We ran r2SCAN on monoclinic Mn1 N18 Ta35 (Cm, no. 8) (remark: the magnetic order is undecided) and found that its net moment is 0.07 μB/atom.
When hexagonal YbAl3 (ytterbium trialuminide) (P6_3/mmc, no. 194) is calculated with r2SCAN, the volume is 19.3 Å³/atom.
When the (001) face of monoclinic Ag1 Nb2 O6 (P2_1/c, no. 14) (on: anion) is calculated with r2SCAN, the adsorption energy of CH3 on an anion is -1.25 eV.
We ran r2SCAN on the (310) face of orthorhombic Sm2O2(CO3) (samarium oxycarbonate) (Cmcm, no. 63) (remark: 4f levels left out) and found that its ionization energy is 6.00 eV.
We ran r2SCAN on tetragonal As1 Cs1 Mg1 (P4/nmm, no. 129) and found that its shear modulus is 17 GPa and its Young's modulus is 40 GPa.
When monoclinic F5 K1 O1 Rb1 Sb1 (Cm, no. 8) is calculated with r2SCAN+rVV10, the volume is 15.7 Å³/atom.
When orthorhombic Au2 Ba2 Pd1 (Cmcm, no. 63) is calculated with r2SCAN, the volume is 29.7 Å³/atom.
We ran r2SCAN+rVV10 on trigonal Na6 S5 Se1 (P321, no. 150) and found that its net moment is 0.00 μB/atom.